Computed values

DFT (r2SCAN) run on amorphous In-Ga-Zn oxide (In:Ga:Zn = 3:2:1), O atom (bonded to 3 In; 3.63 Å from the defect) at interstitial H (charge -1; as H on metal; nearest metals In at 1.8 Å, In at 1.9 Å, In at 2.7 Å, In at 3.0 Å and Zn at 3.2 Å) (remark: not checked against measurements; a learned potential made the glass; usually not the lowest form at this charge; without the cell's charged background, about 0.2 eV higher per unit of positive charge; with the core hole its sign may differ) finished: initial-state O 1s binding-energy shift (relative to its element's mean in the defect-free film) = -0.59 eV, initial-state O 1s binding-energy shift (relative to the same atom without the defect) = -0.14 eV
LAK on r²SCAN geometries run on a-InGaZnO (In:Ga:Zn = 2:3:1), In atom (neighbours O at 2.07, 2.08, 2.23, 2.23, 2.29 and 2.32 Å; nearest metal Ga at 3.00 Å; 2.61 Å from the defect) at interstitial H (charge +1; as a hydroxyl; nearest metals Ga at 2.5 Å, In at 2.6 Å, In at 2.6 Å, In at 2.8 Å and Zn at 3.2 Å) (remark: such values missed their lab check, which had only other elements; a learned potential made the glass; includes a lasting rearrangement of the glass) finished: quadrupole coupling C_Q of ¹¹⁵In = -310 MHz, field-gradient asymmetry η = 0.23
HSE06-D3(BJ)//r²SCAN+rVV10 run on α-cristobalite SiO2(101) with a surface chlorine density of 4.9 nm⁻², etch step (*O)3SiCl + Cl2(g) → (*O)2SiCl2 + *OCl (Cl2 breaking the Si-O back bond), simulation box with 1.63 nm² in-plane area finished: calculated gap of the thin slab with its surface states (before the step) = 7.76 eV, highest occupied level of the slab (before the step, relative to vacuum) = -9.28 eV, lowest unoccupied level of the slab (before the step, relative to vacuum) = -1.51 eV, calculated gap of the thin slab with its surface states (at the transition state) = 4.94 eV, calculated gap of the thin slab with its surface states (with the products adsorbed) = 5.26 eV
r²SCAN+rVV10 run on single Co adatom on the Cu_0.75Ag_0.25 top layer of Cu(100) (remark: the added element's arrangement is assumed) finished: energy change on exchange with a surface atom = -0.161 eV
HSE06 ΔSCF on r²SCAN+rVV10 geometries run on clean amorphous Al2O3 surface, surface O atom (bonded to 2 Al, and to W of the adsorbate; 0.1 Å above the adsorbate-free surface's top heavy atom) beside reacted WF6 (split into F5W (on Al and O) and F (on Al)), coverage 0.90 × 10¹⁴ cm⁻² (remark: its lab check passed, but had no case like this; one small patch, and a learned potential made the glass; other products may be lower) finished: core-level O 1s binding energy (from the vacuum level of the adsorbate-free surface, calibrated to one measured line) = 537.73 eV, core-level O 1s binding-energy shift (relative to the substrate's own line) = 0.90 eV
RPBE//r²SCAN+rVV10 run on (001)-oriented SnF4 surface, reaction Sn(dmae)* + F* + Hdmae(g) → Sn(dmae)2* + HF(g) (dmae = 2-dimethylaminoethoxide) at a top Sn atom (originally bonded to 6 F), periodic surface cell, 1.65 nm² in area (remark: not checked against measurements) finished: reaction energy of the ligand's uptake = 0.75 eV
r²SCAN on r²SCAN+rVV10 geometries run on surface-hydroxylated m-ZrO2(-111) (4.5 OH_br/nm²), C atom (bonded to 3 H and C) of intact adsorbed BuSH, coverage 0.75 × 10¹⁴ cm⁻² (remark: at best metastable, as a reacted form is lower; a bond of the surface opens) finished: Bader charge of C (ground state) = 0.01 e, Bader charge of C (with the core hole, counting its charge) = -1.11 e, adsorbate's gain of Bader electrons with the core hole (which overstates the charge transfer) = 0.08
PBE0-D3(BJ)//ωB97X-D3(BJ) run on reactant complex of the protolysis reaction Sb(N(CH3)2)3 + CH3OH → Sb(N(CH3)2)2(CH3O) + HN(CH3)2 in the gas phase, spin-zero state (remark: not checked against measurements) finished: enthalpy at 298 K relative to the separated reactants = -27.4 kJ/mol
hybrid DFT (HSE06) run on silicon dangling bond back-bonded to three nitrogen atoms near the interface of Si3N4 on polar Al0.25Ga0.75N faces, 5.1 Å into the amorphous Si3N4 from interface 2, the N face, (000-1), of Al0.25Ga0.75N against Si3N4, total charge 0, reaction: among the atoms of Si-H + NH3, a step that breaks Si-H, Si-H and N-H and forms Si-H, Si-H and H-N (remark: one path at one site in one model; not checked against measurements) finished: reaction energy (final less initial state) = 0.00 eV
rev-vdW-DF2 run on clean wurtzite ZnO(10-10), ordered monolayer of the sulfonic acid C8H18O3S (R-SO3H → RSO3* + H*, R = octyl, H* on a surface anion), surface density 2.39 molecules per nm², 2 in each cell (remark: not checked against measurements) finished: reaction energy per molecule (from the uncoated surface and the gas, negative if favourable) = -3.22 eV, reaction energy per area (from the uncoated surface and the gas, negative if favourable) = -7.7 eV/nm²
HSE06 (relaxed in HSE06) run on Cl_O in amorphous In-Ga oxide (In:Ga = 1:5) (remark: a learned potential made the glass; not checked against measurements) finished: standard deviation over sites of the reaction energy of filling the O vacancy (from ½Cl2, charge 0 when empty and +1 when filled, Fermi level at the conduction band minimum) = 0.45 eV
PBE0-D3(BJ) on r²SCAN+rVV10 geometries run on amorphous SiOₓ with x = 1.75 (modelled as Si40O70), one triplet O2 molecule, at one cell's bottleneck, in a ring of 8 Si and 8 O atoms, centred 2.3 Å from the nearest atom of the undisturbed glass, closest contact O to O 2.65 Å (remark: not checked against measurements; the glass is a bond-switching model; the search can miss sites where the gas takes an electron or reacts) finished: barrier to permeation (highest point of the easiest path through the glass, relative to the free gas) = 0.22 eV, barrier to diffusion (highest point of the easiest path through the glass, relative to the lowest site) = 0.47 eV
ωB97M-V/C-PCM//B3LYP-D4 run on the aqueous cleavage of the Si-H bond of SiH2(NH2)-H (a cluster model of hydrogen-rich nitride or polysilazane) by OH⁻, 3 further explicit waters, etchant at 1 mol/L, associative path (remark: this method missed its lab check) finished: Gibbs energy barrier at 25 °C (largest rise from the reactants or any minimum reached first) = 44.4 kJ/mol, log10 of the Eyring rate per bond in s⁻¹ (25 °C, 1 mol/L of etchant) = 5.0
LC-ωPBE-D3(BJ)/SMD//B3LYP-D4 with no outer waters and a literature proton hydration energy run on reaction [Cr(C3H2O4)(H2O)4]⁺(aq) ⇌ [Cr(C3H2O4)(OH)(H2O)3](aq) + H⁺(aq), ligand, in any protonation state: malonate (remark: the same calculation in ωB97M-V/SMD missed its lab check; the method's mean absolute error on like measurements is 4.1 log units) finished: pKa at 25 °C = 3.3
r²SCAN with a full core hole run on amorphous Ga-Zn mixed oxide with a molar Ga-to-Zn ratio of 1:2, O atom (neighbours Zn at 1.86 Å (which has 2 O), Zn at 1.90 Å (4 O), Zn at 2.05 Å (4 O), Zn at 2.10 Å (4 O); 2.67 Å from the defect) at an O vacancy (charge 0; the missing O was bonded to 1 Ga and 3 Zn; nearest metals Zn at 1.4 Å, Ga at 1.7 Å, Zn at 2.5 Å, Zn at 2.7 Å and Zn at 2.8 Å), broadening = 1 eV, energy calibrated to expt. ZnO peak (remark: such values missed their lab check; a learned potential made the glass) finished: onset of the O K-edge absorption (where the cross-section reaches 0.25 Mb) = 531.91 eV, centroid of the O K-edge absorption (over 528 to 548 eV) = 538.74 eV, peak energy of the O K-edge absorption (1st of 2 peaks) = 534.6 eV, peak energy of the O K-edge absorption (2nd of 2 peaks) = 536.7 eV
LAK ΔSCF on r²SCAN geometries run on amorphous In-Zn mixed oxide with a molar In-to-Zn ratio of 2:1, O atom (neighbours Zn at 1.97 Å (which has 3 O), In at 2.15 Å (6 O), In at 2.15 Å (6 O), In at 2.31 Å (6 O); 2.7 Å from the defect) at interstitial H (charge -1; as H on metal; nearest metals Zn at 1.7 Å, In at 2.1 Å, In at 2.2 Å, In at 3.0 Å and In at 3.0 Å) (remark: not checked against measurements; a learned potential made the glass; usually not the lowest form at this charge; without the cell's charged background, about 0.2 eV higher per unit of positive charge) finished: core-level O 1s binding-energy shift (relative to its element's mean in the defect-free film) = -0.12 eV
HSE06 on r²SCAN geometries run on amorphous In-Ga mixed oxide with a molar In-to-Ga ratio of 2:1, O atom (bonded to 3 In; 2.86 Å from the defect) at an O vacancy (charge +2; the missing O was bonded to 2 In and 1 Ga; nearest metals Ga at 2.0 Å, In at 2.2 Å, In at 2.6 Å, In at 3.0 Å and Ga at 3.4 Å) (remark: such values missed their lab check; a learned potential made the glass) finished: quadrupole coupling C_Q of ¹⁷O = 4.00 MHz
DD-PBE0 on HSE06 geometries run on gallium monophosphide, pair made of a P monovacancy and Cd incorporated on the Ga sublattice (VP–CdGa), charge +1, spin 1/2, about Cs symmetry, nucleus: Ga with 4 P at 2.36 to 2.39 Å, 3.7 Å from the atom with the most spin, mean of 2 alike (remark: this charge is never the stable one) finished: net spin on the atom (in its Voronoi cell) = 0.007 electrons
rev-vdW-DF2 run on clean Rh(111) surface, band of the C-H stretch of CH bonded to two C and Rh (the lower in wavenumber of 2 such; one mode per cell) at the reacting site after the step RuCp2 → Ru(C5H5)* + C5H5*, computational cell 1.0 nm² in area (remark: such values missed their lab check in r2SCAN+rVV10; the product may have lower forms) finished: harmonic wavenumber = 3025 cm-1
r²SCAN+rVV10 run on perovskite BaTiO3 with 1 Zn for Ti and 2 Ta for Ti in 8 formula units, lowest arrangement found, stress-free, space group Cm, pseudocubic axes a ≤ b ≤ c (remark: not checked against measurements; includes local shifts around the defects) finished: mean polar displacement of Ti along a = 0.060 Å, mean polar displacement of Ti along b = 0.106 Å, mean polar displacement of Ti along c = 0.106 Å
HSE06 ΔSCF on r²SCAN+rVV10 geometries run on hydroxylated m-HfO2(-111) with terminal and bridging OH coverages of 2.3 and 2.3 nm⁻², Al atom (in C2H6Al; bonded to 2 C, and to 2 O of the surface) of the adsorbed product of the step O-H* + AlMe3 → O-AlMe2* + CH4, coverage 0.76 × 10¹⁴ cm⁻² (remark: not checked against measurements; the product may have lower forms) finished: core-level Al 2p3/2 binding-energy shift (relative to Al bonded to 3 C in gaseous AlMe3) = -1.26 eV
DD-r²SCAN run on aluminium nitride, pair made of Y incorporated on the Al sublattice and Mg incorporated on the Al sublattice (YAl–MgAl), most favourable atomic arrangement for each defect charge (remark: not checked against measurements) finished: relaxation volume (charge -1, Fermi level at the valence band top) = 17.3 Å³, relaxation volume (charge -1, Fermi level at the conduction band bottom) = 10.3 Å³, slope of the formation energy with tensile biaxial strain in the (001) plane (charge -1, Fermi level at the valence band top) = -566 meV/%, slope of the formation energy with tensile strain under uniaxial stress along [100] (charge -1, Fermi level at the valence band top, minimum over orientations) = -210 meV/%, slope of the formation energy with tensile strain under uniaxial stress along [100] (charge -1, Fermi level at the valence band top, maximum over orientations) = -197 meV/%
optB88-vdW//rev-vdW-DF2 run on reaction Ir(cod)(Cp)* → Ir(cyclo[CCH2CH2CHCHCH2CH2CH])(Cp)* + H* on Ir(100), cod: 1,5-cyclooctadiene (remark: the same calculation in rev-vdW-DF2 missed its lab check) finished: activation barrier from the adsorbed reactant = 0.77 eV, energy of the transition state relative to the gas-phase reactant = -0.94 eV
r²SCAN+rVV10 run on clean InP(110), Cl atom (bonded to In of the surface) of reacted SiHCl3 (split into Cl2HSi (on P) and Cl (on In)), coverage 0.68 × 10¹⁴ cm⁻² (remark: other products may be lower) finished: bond length Cl-In (to the surface) = 2.38 Å, height above the adsorbate-free surface's top heavy atom = 1.7 Å
HSE06-D3(BJ)//r²SCAN+rVV10 run on fluorinated monoclinic ZrO2(-111) surface at a F coverage of 18.0 nm⁻², reaction Zr* + 4 F* + 3 HI(g) → Zr vacancy + ZrFI3(g) + 3 HF(g) at a top Zr atom (originally bonded to 6 F; already out on the surface, 6.4 Å from its lattice site), 1.33 nm² cell of a rebuilt version of the surface (remark: r2SCAN+rVV10 missed its lab check on which materials etch; the surface has many rebuilt forms, and lower ones may exist; the surface is metastable, as it has a lower form) finished: overall reaction energy per atom removed = 3.08 eV
DFT (r2SCAN) run on Al,Ta co-doped antipolar orthorhombic Pbca Hf0.5Zr0.5O2 with 6.25% Al and 6.25% Ta on the cation sites, in-plane lattice fixed to the polar phase's (001) plane at 0% biaxial strain, most stable orientation of this phase, one Hf14Zr14Al2Ta2O64 special quasirandom structure (remark: not checked against measurements) finished: shortest edge of the pseudocubic cell = 4.983 Å, middle edge of the pseudocubic cell = 5.010 Å, longest edge of the pseudocubic cell = 5.274 Å
ωB97M(2) with measured sublimation enthalpies and rev-vdW-DF2's formation energy of the solid run on reaction 4 TiCpCl3(g) + 2 SiH4(g) → TiSi2(s) + 3 TiCl4(g) + 26/3 C2H2(g) + 8/3 CH4(g) (remark: the same calculation in ωB97M-V missed its lab check) finished: reaction enthalpy at 298 K = 16.84 eV
PBEsol ΔSCF on r²SCAN+rVV10 geometries run on clean Co(0001) surface, surface Co atom (bonded to 2 H and 9 Co; 0.1 Å above the adsorbate-free surface's top heavy atom) beside reacted H2Se (split into Se (on Co) and 2 × H (on Co)), coverage 1.19 × 10¹⁴ cm⁻² (remark: its lab check passed, but had no case like this; its calibration, in a metal, may not carry over; other products may be lower; about the mean of a spin-split line) finished: core-level Co 2p3/2 binding energy (from the Fermi level, calibrated to one measured line) = 778.17 eV
rev-vdW-DF2//r²SCAN+rVV10 run on Cl-passivated Ge(111), one Cl per top Ge, with 2.4 nm⁻² O added by adsorption, removal of one surface atom as GeCl(g), periodic surface cell, 1.25 nm² in area (remark: not checked against measurements; a rebuilt layer, which a real surface needn't reach; an upper bound) finished: removal energy (at the easiest site found, with any ligands taken from the surface) = 2.53 eV
HISS run on cubic yttrium sesquioxide (Ia-3), Sb incorporated on the Y sublattice (SbY), Y site type: 6 × O at mean 2.28 Å, spin polarization 1 μB at q = +1 and 0 μB at q = 0 (remark: one charge is never the lowest (negative U); such values missed their lab check) finished: relaxation energy (charge +1, from the geometry of charge 0) = 1.52 eV, Huang Rhys factor (charge +1, from the geometry of charge 0) = 36, effective phonon energy (charge +1, along the +1/0 configuration coordinate) = 38 meV, relaxation energy (charge 0, from the geometry of charge +1) = 1.61 eV, Huang Rhys factor (charge 0, from the geometry of charge +1) = 41, effective phonon energy (charge 0, along the +1/0 configuration coordinate) = 35 meV
ωB97X-D3(BJ) run on the product complex of the gas-phase ligand exchange GeH2(CH3)2 + Al(CH3)3 → GeH(CH3)3 + AlH(CH3)2, singlet finished: Al-H distance (bond that the reaction forms) = 1.60 Å, Al-H Mayer bond order (bond that the reaction forms) = 0.90
HSE06 on r²SCAN geometries run on low-density a-InGaZnO4 (ρ = 4.75 g/cm³), H atom (neighbours Ga at 1.69 Å (which has 4 O), In at 2.12 Å (4 O), In at 2.34 Å (4 O); nearest O at 2.50 and 2.52 Å) at an O vacancy holding one H (charge +1; as H on metal; the missing O was bonded to 2 In and 1 Ga; nearest metals Ga at 1.7 Å, In at 2.2 Å, In at 2.3 Å, Ga at 3.0 Å and Zn at 3.1 Å) (remark: such values missed their lab check, which had only other elements; a learned potential made the glass) finished: quadrupole coupling C_Q of ²H = 0.057 MHz, field-gradient asymmetry η = 0.47